* tetragonal titanium nickel germanide (Ti4Ni4Ge7) (I4/mmm), (411) surface plane, no spin: DFT-r2SCAN specific surface energy 1.6 J/m2
* SiSe2 (Ibam), (010) surface: r2SCAN+rVV10 specific surface energy 0.1 J/m2
* tetragonal tantalum telluride (Ta2Te) (P4/nmm), (001) surface plane: vdW-DF3-opt2 specific surface energy 0.3 J/m2
* In7RhSe20 (P1), (1-10) surface: r2SCAN+rVV10 specific surface energy 0.2 J/m2
* Zr2InN (P63/mmc), (0001) surface: r2SCAN+rVV10 specific surface energy 2.1 J/m2
* ZrPd2P2 (P-3m1), (10-11) surface: DFT-r2SCAN specific surface energy 0.8 J/m2
* ThCo2Ni3 (Cmmm), (130) surface: DFT-r2SCAN specific surface energy 2.1 J/m2
* Zn2GaO2N (P63mc), (21-30) surface: DFT-r2SCAN specific surface energy 1.5 J/m2
* Cs2TeO4 (Pnma), (102) surface: r2SCAN+rVV10 specific surface energy 0.3 J/m2
* YTiNbO6 (P21/c), (131) surface: DFT-r2SCAN specific surface energy 1.1 J/m2
* 6H-CaAlSi (P63/mmc), (10-16) surface: DFT-r2SCAN specific surface energy 0.8 J/m2
* KPt4Ga4 (I422), (100) surface: DFT-r2SCAN specific surface energy 0.5 J/m2
* cubic intermetallic VCr (Pm-3m), (210) surface plane: DFT-r2SCAN specific surface energy 2.7 J/m2
* monoclinic tin molybdenum oxide (SnMo2O8) (P2/c), (011) surface plane: DFT-r2SCAN specific surface energy 0.3 J/m2
* Pr3AlN (Pm-3m), (310) surface: DFT-r2SCAN specific surface energy 1.2 J/m2
* tetragonal yttrium niobium vanadium oxide (Y7NbV8O32) (I-4), (001) surface plane: DFT-r2SCAN specific surface energy 0.8 J/m2
* hexagonal intermetallic ZrSn2 (P6_222), (0001) surface plane: DFT-r2SCAN specific surface energy 1.3 J/m2
* tetragonal S2O5F2 (P-42_1c), (211) surface plane: r2SCAN+rVV10 specific surface energy 0.1 J/m2
* tetragonal hafnium cobalt antimonide (Hf5CoSb2) (I4/mcm), (110) surface plane: DFT-r2SCAN specific surface energy 1.3 J/m2
* SrAs2O6 (P-31m), (2-1-12) surface: DFT-r2SCAN specific surface energy 0.8 J/m2
* Ca2CoSi2O7 (P-421m), (101) surface: DFT-r2SCAN specific surface energy 0.9 J/m2
* orthorhombic intermetallic GdPt (Pnma), (101) surface plane: r2SCAN+rVV10 specific surface energy 1.5 J/m2
* tetragonal praseodymium neodymium silicide (Pr2NdSi2) (P4/mbm), (100) surface plane: DFT-r2SCAN specific surface energy 1.1 J/m2
* monoclinic strontium palladium antimonide (Sr2Pd2Sb) (C2/c), (021) surface plane: r2SCAN+rVV10 specific surface energy 0.9 J/m2